| Crystal | Symmetry | Method | Calculated band gap [eV] |
|---|---|---|---|
| C9H16O4 | P-1, No. 2 | HSE06 | 5.7 |
| F2InV | R-3m, No. 166 | HSE06 | 0.0 |
| CoSbSe | P2/m, No. 10 | HSE06 | 0.0 |
| Rh4PdGa5 | P4/mmm | r2SCAN | 0.0 |
| Ag2FeMn2O12P3 | C2, No. 5 | HSE06 | 1.9 |
| MnO8Rh2Te | P2/m, No. 10 | HSE06 | 0.0 |
| Ba2GaInO5 | Imma, No. 74 | GW (G0W0@r2SCAN) | 3.4 |
| Co3Ir | Pmmn | HSE06 | 0.0 |
| BiCs5O | Immm, No. 71 | HSE06 | 0.7 |
| Co6IrPt | P-6m2, No. 187 | r2SCAN | 0.0 |
| CaLaFeVO6 | Pc | HSE06 | 2.4 |
| C8H10MnN12 | P-1, No. 2 | HSE06 | 2.5 |
| Co8Ga3Mn5 | R-3m, No. 166 | r2SCAN | 0.0 |
| Ag4S4Te | I4/m, No. 87 | HSE06 | 0.0 |
| F6NiSi | P-31c, No. 163 | HSE06 | 6.5 |
| Be2CaRb2S4 | C2/m, No. 12 | HSE06 | 3.9 |